At the MS-B86bl level, RhSn in P2_13 (remark: doubtful: it includes the strain energy of another functional's geometry) shows a formation energy from the elements of -0.52 eV per atom.

According to optB88-vdW, HfZr2Ir6Pt3 in C2/m has a formation energy from the elements of -0.89 eV per atom.

According to r2SCAN+rVV10, HfPtPdAg in I-4m2 has a formation energy from the elements of -0.72 eV per atom.

According to MACE-MPA-0 (machine-learned potential), Nb3RuMo4 in P4/mmm has a formation energy from the elements of -0.02 eV per atom.

At the r2SCAN+SOC level, Mg3NSb in Pm-3m shows a formation energy from the elements of -0.75 eV per atom.

According to r2SCAN, Ti2Au4Ni2B in I4/mmm has a formation energy from the elements of -0.03 eV per atom.

According to PET-OMat-S+D3(BJ) (machine-learned potential), Mg2ZnCd3S2Se4 in P1 has a formation energy from the elements of -0.86 eV per atom.

According to HSE06, HfZrC2 in Pmmn (remark: doubtful: it includes the strain energy of another functional's geometry) has a formation energy from the elements of -1.03 eV per atom.

At the SOGGA11 level, Sr6STeSe4 in C2/m (remark: doubtful: it includes the strain energy of another functional's geometry) shows a formation energy from the elements of -1.88 eV per atom.

At the PBEsol level, Ag2SbS3 in Imm2 shows a formation energy from the elements of -0.11 eV per atom.

At the r2SCAN level, GeSnS2Se2 in Pm (remark: doubtful: it includes the strain energy of another functional's geometry) shows a formation energy from the elements of -0.30 eV per atom.

According to PET-OMat-S (machine-learned potential), CaYSbS in R3m has a formation energy from the elements of -1.53 eV per atom.